Simulation summary

gas-phase reaction Hacac → CH3C(O)CHCCH2 + H2O, Hacac: acetylacetone (enol) | optB88-vdW//PBE0-D3(BJ) (remark: the same calculation in ωB97M-V missed its lab check on main-group barriers) | activation enthalpy of an individual reaction step at 298 K 354.8 kJ mol⁻¹
atomic Cl adsorbed on bare tetragonal SrTiO3(001), SrO-ended, coverage 0.83 per nm² | HSE06-D3//r2SCAN+rVV10 (remark: not checked against measurements; the real surface's reconstruction is left out) | E_slab+ads − E_slab − E_ads,free -2.32 eV | adsorption energy relative to ½ Cl2 -1.00 eV
TiF4 adsorbed on the clean W(110) surface, molecularly adsorbed at 0.88 per nm² | r2SCAN+rVV10 (remark: this method missed its lab check) | E_slab+ads − E_slab − E_ads,free -2.31 eV
the second transition state in the aqueous cleavage of the Si-Si bond of SiH(SiH3)2-SiH3 (a cluster model of silicon) by F⁻, 3 further explicit waters, etchant at 1 mol/L, direct path with no adduct; at this point: H transfer | B3LYP-D4/C-PCM | silicon–silicon separation along the bond to the leaving group 4.294 angstrom | modulus of the imaginary frequency ωi 1012 1/cm
single gas-phase pair of neutral Se and Br atoms, lowest state identified, negative values mean the bromine end is negative | scalar-relativistic r2SCAN | electric dipole moment at an internuclear distance of 2.2 Å 0.03 D
a shorted capacitor of tetragonal (P4mm) KNbO3 (001) between Pt(001) electrodes, 17 cation planes thick, ending in KO, fcc Pt strained to fit the film, abrupt single-domain model, planes counted from the interface that the polarization points away from | r2SCAN+rVV10 (remark: not checked against measurements) | average cation Bader charge in cation layer 7 0.83 e | average cation Bader charge in cation layer 8 2.86 e | average cation Bader charge in cation layer 9 0.83 e | average cation Bader charge in cation layer 10 2.86 e | average cation Bader charge in cation layer 11 0.83 e | average cation Bader charge in cation layer 12 2.86 e
B1-phase AlN with Ca occupying 33.3% and Ta occupying 16.7% of cation sites, cell and ions relaxed to zero stress, single Al24Ca16Ta8N48 SQS cell | r2SCAN+rVV10 | effective coordination number of nitrogen 3.9 | average bond length lav of N 2.059 angstrom
aqueous cleavage of the Si-Si bond of SiH2(OH)-SiH2CH3 (a cluster model of carbon-doped silicon) by OH⁻, 3 additional explicit H₂O, etchant at 1 mol L⁻¹, associative reaction path | ωB97M-V/SMD//B3LYP-D4 (remark: this method missed its lab check) | electronic energy of the reactant complex relative to the isolated reactants -72.3 kJ mol⁻¹ | relative electronic energy of TS1 (Si–O bond forming, separated reactants = 0) -29.3 kJ mol⁻¹ | electronic energy of the adduct intermediate relative to the separated reactants -58.2 kJ mol⁻¹ | electronic energy of the second transition state relative to the separated reactants (Si-Si breaks and H transfer) -26.5 kJ/mol | ΔEel(separated reactants → product complex) -173.9 kJ mol⁻¹